DFT results

## amorphous InGaZnO4, O atom (bonded to 2 In and 1 Ga; to 3 In and 1 Ga without the defect; 2.24 Å from the defect) at an O vacancy (charge +2; the missing O was bonded to 3 In and 1 Ga; nearest metals In at 2.1 Å, Ga at 2.3 Å, In at 2.5 Å, In at 3.0 Å and Ga at 3.3 Å)
r2SCAN results
remark: such values missed their lab check; a learned potential made the glass; includes a lasting rearrangement of the glass
C_Q(¹⁷O): 6.17 MHz
asymmetry parameter of the nuclear quadrupole interaction: 0.25

## α-quartz O2Si, nearest-neighbor Ga_{Si}–H_{i} pair, charge 0, atom: O with 1 H at 0.98 Å, 1 Si at 1.68 Å and 1 Ga at 1.99 Å, 1.0 Å from the defect
HSE06 ΔSCF on r2SCAN geometries results
remark: such values missed their lab check
change in oxygen 1s binding energy from its perfect-crystal value: 1.80 eV